DFT results

Within vdW-DF-cx, BiSF (P3m1) is found to have a lowest ω_opt(Γ) (< 0 if imaginary) of 153.4 cm⁻¹.

MgTiF₆ (magnesium fluorotitanate) (C2/m) was studied in SevenNet-0 (machine-learned potential), where its formation energy equals -3.47 eV per atom.

In₂GaAlSb₄ (P4̄m2) was studied in PBEsol (remark: without LO-TO splitting), where its maximum zone-center phonon frequency (no LO-TO splitting) equals 309 cm⁻¹.

Within HISS, CrB-type scandium monosilicide (Cmcm) is found to have a lowest ω_opt(Γ) (< 0 if imaginary) of 198.0 cm⁻¹.